1. V2OBr4 [#12]: r2SCAN+U+rVV10 (remark: the magnetic order is undecided) net moment 0.57 μB per atom
2. Tl2GeF6 [#225]: r2SCAN+rVV10 net moment 0.00 μB per atom
3. KOCN [#57]: DFT-r2SCAN net moment 0.00 μB per atom
4. TlGeBr3 [#148]: DFT-PBE net moment 0.00 μB per atom
5. CuBa2AsF2 [#194]: DFT-r2SCAN net moment 0.00 μB per atom
6. AuF3 [P212121]: r2SCAN+rVV10 net moment 0.00 μB per atom
7. BeNaN [#194]: DFT-r2SCAN net moment 0.00 μB per atom
8. perite BiPbO2Cl: DFT-r2SCAN net moment 0.00 μB per atom
9. AlGaZnZr [#47]: DFT-r2SCAN net moment 0.00 μB per atom
10. TlCsF3 [#12]: r2SCAN+rVV10 net moment 0.00 μB per atom
11. HfAuTlTe3 [#11]: DFT-r2SCAN net moment 0.00 μB per atom
12. Li2SeCl6 [#162]: r2SCAN+rVV10 net moment 0.00 μB per atom